| formula | symmetry | case | method | remark | result |
|---|---|---|---|---|---|
| 3-layer stack of H-MoTe2 in AbA BcB CaC stacking | - | stacking listed bottom to top, anions in uppercase | r2SCAN+rVV10 | - | a (fixed at the monolayer value) 3.536 angstrom |
| amorphous AlN | - | reaction Al-N + NH3 → Al-NH2 + H-N of one molecule with one Al-N bond, at one 1.84 Å bond picked as typical, with the attacked Al bonded to 4 N, and the leaving N to 4 Al at angles of 85°, 126° and 129° to the bond | transition-state theory on r2SCAN+rVV10 | not checked against measurements; a learned potential made the glass; other bonds change too; the attacked bond doesn't fully break; no tunnelling or back reaction | log10 of the frequency factor in s⁻¹ at 25 °C, zero-point term included 15.2; log10 of the frequency factor in s⁻¹ at 400 °C, zero-point term included 14.0; log10 of the frequency factor in s⁻¹ at 900 °C, zero-point term included 13.6 |
| O(2×1)/Mo(110) with threefold-hollow adsorption at θ_O = 0.5 | - | C atom (bonded to H, 2 C and Ru; one of 5 alike) of intact adsorbed RuCpEt(CO)2, coverage = 0.89/nm2 | PBEsol ΔSCF on r2SCAN+rVV10 geometries | its lab check passed, but had no case like this | C 1s XPS peak position on a Fermi-referenced binding-energy scale calibrated with one measured line 284.66 eV |
| AlNTi2 | P63/mmc, No. 194 | Cu at the Al position | PBEsol on r2SCAN geometries | not checked against measurements | heat of solution of copper (references: bulk Cu and bulk Al) 1.02 eV |
| [1-10] symmetric tilt grain boundary Σ19(116) in bcc tantalum | - | - | GGA-PBEsol | the same calculation in r2SCAN missed its lab check | EGB 1.462 J m⁻² |
| an isolated pair of neutral Cr and Ta atoms | - | lowest electronic state found, relative to the separate atoms | scalar-relativistic MP2 | not checked against measurements; lacks spin-orbit coupling, which matters here; less sure, as one determinant describes the pair poorly; far from CCSD(T), as second order isn't enough | energy relative to the separated atoms at R = 1.4 Å 2.209 eV; energy relative to the separated atoms at R = 1.5 Å -4.808 eV; energy relative to the separated atoms at R = 1.6 Å -8.701 eV |
| N on O's site in amorphous In-Zn oxide (In:Zn = 2:1) | - | Fermi level at the conduction band minimum, against ½N2 and ½O2 | r²SCAN | a learned potential made the glass; not checked against measurements, and a related check on crystals missed; a single hole may be bound too weakly | standard deviation of the site-dependent formation energy for the charge state q = 0 0.20 eV |
| amorphous In-Ga-Zn oxide (In:Ga:Zn = 2:1:1) | - | In atom (with a share of the trapped electrons; neighbours O at 2.16, 2.27, 2.35 and 2.45 Å; nearest metal In at 2.91 Å; 2.9 Å from the defect) at interstitial H (charge -1; as a hydroxyl; nearest metals Zn at 2.4 Å, Ga at 2.9 Å, In at 2.9 Å, In at 2.9 Å and In at 3.0 Å) | HSE06 on r2SCAN geometries | such values missed their lab check, which had only other elements; a learned potential made the glass; it may ionize in a larger cell; metals trap two of the electrons, and in HSE06 such forms are almost never as stable as charge +1 | ¹¹⁵In nuclear quadrupole coupling constant (C_Q) -318 MHz; EFG asymmetry parameter η 0.33 |
| amorphous oxide of In and Zn in the atomic ratio 1:2 | - | In atom (bonded to 6 O; 3.81 Å from the defect) at an O vacancy (charge 0; the missing O was bonded to 1 In and 3 Zn; nearest metals In at 1.3 Å, Zn at 1.7 Å, Zn at 2.4 Å, Zn at 2.6 Å and Zn at 3.5 Å) | r²SCAN | not checked against measurements; a learned potential made the glass; with the core hole its sign may differ | initial-state indium 1s core-electron binding energy minus its mean value in the film without defects 0.13 eV; initial-state In 1s core-level binding energy shift relative to the same atom in the defect-free structure 0.13 eV |
| zinc-blende GaSb | F-43m | P on Ga's site, neutral | HSE06 (partly with r2SCAN force constants) + T-matrix and Boltzmann transport | the same calculation in r2SCAN missed its lab check; rough, as its electronic state depends on the k-points; the force constants are rough | lattice thermal conductivity at room temperature for a defect concentration of 1 × 10¹⁷ cm⁻³ 40.0 W/m-K; κph (T = 300 K, n_def = 1 × 10¹⁸ cm⁻³) 35.3 W/m-K; κ_lat(300 K) at a defect concentration of 1×10¹⁹ cm⁻³ 24.3 W/m-K; lattice heat conductivity for 1 × 10²⁰ defects per cubic centimetre at room temperature 12.6 W/m-K; κL at room temperature with 1 × 10²¹ defects/cm³ 4.05 W/m-K |
| the gas-phase dissociative ionization e⁻ + ZnEt(SiMe3) → ZnEt + SiMe3⁺ + 2 e⁻ | - | - | ωB97M-V//ωB97X-D3(BJ) | not checked against measurements | thermodynamic threshold (T = 0 K) 8.95 eV |
| gaseous Au(N2) | - | name: (dinitrogen)gold | B2GP-PLYP-D3(BJ)//ωB97X-D3(BJ) | not checked against measurements | vertical ionization energy 9.11 eV; adiabatic ionization potential with rearrangement of the cation 8.13 eV; E(neutral) − E(anion) with both at the neutral equilibrium geometry 2.14 eV; adiabatic electron affinity (EA_a) 2.16 eV; anion VDE 2.18 eV |
| elementary step CH3NH2* + * → CH2NH2* + H* on C54-TiSi2(111) with Si termination | - | - | harmonic transition-state theory on rev-vdW-DF2 | this method missed its lab check on barriers; the barrier may be too low, as DFT didn't follow the whole path | log10 kf(200 °C) in s⁻¹ -0.6; log10 kf(300 °C) in s⁻¹ 1.7; log10 kf(400 °C) in s⁻¹ 3.2; log10 kb (s⁻¹ per site, unit coverages) at 300 °C 3.1; log10 γ at 300 °C, γ = reaction probability per gas-surface collision -8.5 |
| gas-phase reaction AlCl2(iPr-amd) → AlCl2 + iPr-amd | - | iPr-amd: N,N'-diisopropylacetamidinato | PBE0-D3(BJ) | not checked against measurements | bond dissociation enthalpy (BDE) at 298 K 512.6 kJ mol⁻¹; reaction entropy change at 298 K, 1 bar 201 J/(mol K) |
| uncovered Mo(110) compared with a SiOCH surrogate, methylated amorphous SiO2 carrying 2.8 Si-bound CH3 and 1.4 OH per nm² | - | initial uptake of MoCl5 after the inhibitor pyridine (100 Pa; a full layer wherever it stays), precursor partial pressure 10 Pa | transition-state theory on rev-vdW-DF2//r2SCAN+rVV10 (no better than guessing on published processes) | this method missed its lab check on sticking probabilities; first steps on ideal surfaces, not a film's selectivity; one patch of a glass that a learned potential made; the slab may have a lower form; this approach missed its lab check on selectivity; uptake on Mo(110) may be too high | base-10 logarithm of the uptake rate on Mo(110) relative to SiOCH at 250 °C 4.2 |
| bare Cu(111) | - | Cl atom (in Cl4Mo; bonded to Mo, and to Cu of the surface; one of 2 alike) of the adsorbed product of the step MoCl5 → MoCl4* + Cl*, coverage 1.14 per nm² | RPBE ΔSCF on r2SCAN+rVV10 geometries | its lab check passed, but had no case like this; the product may have lower forms | Cl 2p3/2 XPS peak position on a Fermi-referenced binding-energy scale calibrated with one measured line 198.37 eV |